Relaxed structures from a DFT study of the aqueous cleavage of the Si-C bond of Si(OSiH3)(OH)2-CH3 (a cluster model of a low-k organosilicate) by OH⁻ with N(CH3)4⁺; 3 further explicit waters, its parts already together

They can include metastable forms and fragments. Learned potentials proposed many of the starting structures.

The reactants' complex (5 C, 27 H, 1 N, 7 O and 2 Si atoms, singlet), relaxed in B3LYP-D4 in a continuum of water:
42
pbc="F F F"
O 0.419 2.044 -0.332
Si 1.374 1.79 0.916
O 2.907 1.305 0.5
O 0.746 0.533 1.86
Si 1.384 -0.701 2.745
C 1.568 3.236 2.066
O 0.965 1.253 -2.734
C -1.636 -2.017 0.536
N -1.278 -1.937 -0.918
C 0.207 -1.797 -1.06
C -1.953 -0.746 -1.529
C -1.733 -3.184 -1.614
O 3.134 -0.104 -1.855
O -1.996 1.232 2.385
O -2.085 2.661 -0.01
H 0.255 0.65 -2.999
H 3.018 0.774 -0.326
H 0.285 -1.3 3.539
H 1.969 -1.741 1.865
H 2.439 -0.203 3.664
H 2.22 2.984 2.918
H 0.588 3.541 2.467
H 2.006 4.102 1.544
H 0.72 1.559 -1.793
H -1.322 -1.086 1.019
H -1.115 -2.875 0.977
H -2.721 -2.141 0.622
H 0.52 -0.885 -0.543
H 0.45 -1.732 -2.126
H 0.685 -2.675 -0.609
H -1.688 -0.704 -2.592
H -1.602 0.154 -1.012
H -3.037 -0.861 -1.409
H -1.234 -4.043 -1.151
H -1.461 -3.109 -2.674
H -2.821 -3.267 -1.503
H 3.913 0.166 -2.364
H 2.365 0.351 -2.292
H -1.073 0.927 2.281
H -2.144 1.766 1.571
H -2.136 3.619 0.119
H -1.099 2.46 -0.148

The products' complex (5 C, 27 H, 1 N, 7 O and 2 Si atoms, singlet), relaxed in B3LYP-D4 in a continuum of water:
42
pbc="F F F"
O -1.905 1.51 2.527
Si -0.341 1.289 2.042
O 0.565 2.324 2.98
O -0.169 1.946 0.54
Si -0.264 3.284 -0.392
C -3.117 0.826 -1.077
O 0.129 -0.222 2.082
C 2.382 0.094 -0.909
N 1.634 -1.039 -1.546
C 0.179 -0.687 -1.637
C 2.177 -1.288 -2.92
C 1.796 -2.274 -0.712
O -3.587 -0.639 2.162
O 2.599 -0.903 2.673
O -1.462 -2.15 1.396
H -2.532 0.76 2.384
H 0.607 2.125 3.926
H -0.172 2.876 -1.814
H -1.547 4 -0.173
H 0.855 4.211 -0.085
H -2.517 0.05 -0.584
H -3.322 1.634 -0.36
H -2.558 1.229 -1.933
H -4.066 0.395 -1.427
H 1.966 0.266 0.088
H 3.441 -0.183 -0.844
H 2.256 0.987 -1.533
H 0.077 0.216 -2.249
H -0.354 -1.527 -2.099
H -0.194 -0.501 -0.626
H 3.24 -1.543 -2.834
H 1.619 -2.117 -3.37
H 2.05 -0.375 -3.514
H 2.863 -2.516 -0.652
H 1.393 -2.074 0.287
H 1.244 -3.091 -1.191
H -2.895 -1.265 1.82
H -4.179 -0.484 1.411
H 1.655 -0.625 2.46
H 2.657 -0.861 3.638
H -1.393 -2.255 0.436
H -0.811 -1.405 1.629

An intermediate (5 C, 27 H, 1 N, 7 O and 2 Si atoms, singlet), relaxed in B3LYP-D4 in a continuum of water:
42
pbc="F F F"
O 0.196 -0.427 2.047
Si -1.439 -0.233 1.589
O -1.9 0.565 0.154
O -1.276 -1.76 0.612
Si -1.994 -3.18 0.342
C -2.749 -0.967 2.728
O 2.138 1.529 2.081
C 2.511 -1.021 -1.003
N 1.689 -0.274 -2.01
C 2.497 -0.057 -3.252
C 1.283 1.052 -1.438
C 0.463 -1.072 -2.342
O -1.604 3.149 -0.737
O 0.084 3.404 1.522
O -1.437 1.392 2.342
H 0.539 -1.275 1.73
H -1.924 -0.054 -0.588
H -1.87 -4.118 1.497
H -3.451 -3.044 0.049
H -1.366 -3.844 -0.834
H -2.996 -0.327 3.589
H -3.682 -1.133 2.162
H -2.432 -1.95 3.114
H 1.474 0.8 2.081
H 2.799 -1.986 -1.436
H 3.4 -0.424 -0.768
H 1.904 -1.17 -0.104
H 3.387 0.53 -2.992
H 1.881 0.487 -3.978
H 2.788 -1.035 -3.653
H 0.692 0.876 -0.535
H 0.683 1.584 -2.185
H 2.189 1.619 -1.199
H -0.135 -0.504 -3.064
H -0.103 -1.242 -1.42
H 0.78 -2.028 -2.777
H 1.588 2.315 1.883
H -1.762 2.218 -0.452
H -0.98 3.466 -0.052
H -0.047 4.136 2.143
H -1.31 1.344 3.299
H -0.506 2.66 1.857
